Q: What does r2SCAN give for IrCdAsO6 in P-31c?
A: The mean Bader effective charge QB of Cd is 1.45 e, the mean Bader effective charge QB of Ir is 2.05 e, the mean Bader effective charge QB of As is 2.80 e and the mean Bader effective charge QB of O is -1.05 e.

Task: estimate the r2SCAN+rVV10 result for barium cadmium antimonide (Ba11Cd6Sb12) in C2/m.
Answer: mean Bader effective charge QB of Ba 1.30 e, mean Bader effective charge QB of Cd 0.14 e and mean Bader effective charge QB of Sb -1.26 e

Q: What does r2SCAN give for the Ca-Y-In compound CaYIn in P63/mmc?
A: The mean Bader effective charge QB of Ca is 1.23 e, the mean Bader effective charge QB of Y is 1.34 e and the mean Bader effective charge QB of In is -2.56 e.

Task: estimate the r2SCAN result for the Rh-Pt compound RhPt2 in Immm.
Answer: mean Bader effective charge QB of Rh 0.27 e and mean Bader effective charge QB of Pt -0.14 e

Q: What does r2SCAN give for lanthanum niobium platinum germanide (La2NbPt3Ge4) in P-4m2?
A: The mean Bader effective charge QB of La is 1.62 e, the mean Bader effective charge QB of Nb is 0.98 e, the mean Bader effective charge QB of Pt is -1.30 e and the mean Bader effective charge QB of Ge is -0.08 e.

Q: What does r2SCAN give for MoSnSb in Fddd?
A: The mean Bader effective charge QB of Mo is 0.19 e, the mean Bader effective charge QB of Sn is 0.04 e and the mean Bader effective charge QB of Sb is -0.24 e.

Task: estimate the r2SCAN result for the Ti-Mo-In compound Ti4MoIn3 in P4/mmm.
Answer: mean Bader effective charge QB of Ti 0.97 e, mean Bader effective charge QB of Mo -1.25 e and mean Bader effective charge QB of In -0.87 e

Task: estimate the r2SCAN+U result for calcium tantalum vanadium oxide (Ca2Ta2VO8) in C2/c.
Answer: mean Bader effective charge QB of Ca 1.58 e, mean Bader effective charge QB of Ta 2.94 e, mean Bader effective charge QB of V 1.60 e and mean Bader effective charge QB of O -1.33 e

Q: What does r2SCAN+U give for NaAgCu2F8 in I-4?
A: The mean Bader effective charge QB of Na is 0.92 e, the mean Bader effective charge QB of Ag is 1.28 e, the mean Bader effective charge QB of Cu is 1.50 e and the mean Bader effective charge QB of F is -0.65 e.

Q: What does r2SCAN give for vanadium nickel silicide (V12NiSi3) in Pmmm?
A: The mean Bader effective charge QB of V is 0.50 e, the mean Bader effective charge QB of Ni is -1.48 e and the mean Bader effective charge QB of Si is -1.49 e.

Task: estimate the r2SCAN result for SrLi2GeSe4 in I-42m.
Answer: mean Bader effective charge QB of Li 0.89 e, mean Bader effective charge QB of Sr 1.56 e, mean Bader effective charge QB of Ge 1.07 e and mean Bader effective charge QB of Se -1.10 e

Task: estimate the r2SCAN result for Ruddlesden–Popper Rh2Sr3O7.
Answer: mean Bader effective charge QB of Sr 1.61 e, mean Bader effective charge QB of Rh 1.60 e and mean Bader effective charge QB of O -1.15 e

Task: estimate the r2SCAN result for Cd2K2PoO6 in C2/m.
Answer: mean Bader effective charge QB of K 0.86 e, mean Bader effective charge QB of Cd 1.28 e, mean Bader effective charge QB of Po 2.91 e and mean Bader effective charge QB of O -1.20 e

Q: What does r2SCAN give for the Fe-Pt-Zn compound FePt3Zn in C2/c?
A: The mean Bader effective charge QB of Fe is 0.93 e, the mean Bader effective charge QB of Pt is -0.53 e and the mean Bader effective charge QB of Zn is 0.66 e.

Q: What does r2SCAN give for calcium tantalum fluoride (CaTaF7) in P21/m?
A: The mean Bader effective charge QB of Ca is 1.76 e, the mean Bader effective charge QB of Ta is 3.30 e and the mean Bader effective charge QB of F is -0.72 e.

Q: What does r2SCAN+U give for lithium iron titanium oxide (Li5Fe5Ti2O12) in C2?
A: The mean Bader effective charge QB of Li is 0.90 e, the mean Bader effective charge QB of Fe is 1.52 e, the mean Bader effective charge QB of Ti is 2.34 e and the mean Bader effective charge QB of O is -1.40 e.